{"formula": "LiAgIn2S4", "sg": "I-4, tetragonal", "xc": "DFT (r2SCAN)", "average volume per atom [A^3/atom]": 23.7}
{"formula": "SnZnO2", "sg": "P63mc, hexagonal", "xc": "GW (G₀W₀@HSE06)", "theoretical band-gap energy [eV]": 1.75}
{"formula": "LuTl2InCl6", "sg": "R3, rhombohedral", "xc": "hybrid DFT (HSE06)", "B0 [GPa]": 15}
{"formula": "Zr8FeNiCo2", "sg": "P422, tetragonal", "xc": "WC", "theoretical band-gap energy [eV]": 0.00}
{"formula": "La2SeF2Cl2", "sg": "R-3m", "case": "+2.4% uniaxial strain along [1-100], other dimensions held", "xc": "rVV10", "softest optical mode frequency at q = 0 (negative if unstable) [cm^-1]": 51.56}
{"formula": "ordered In0.4Ga0.6As0.8Sb0.2", "sg": "R3m, rhombohedral", "xc": "PET-OMAD-S (machine-learned potential)", "softest optical mode frequency at q = 0 (negative if unstable) [cm^-1]": 30.64}
{"formula": "Ca2LaBiO6", "sg": "C2/m, monoclinic", "xc": "MACE-MPA-0 (machine-learned potential)", "B0 [GPa]": 110}
{"formula": "HfPt4Se9Te", "sg": "P3m1", "xc": "rVV10", "E_form [eV atom⁻¹]": -0.48}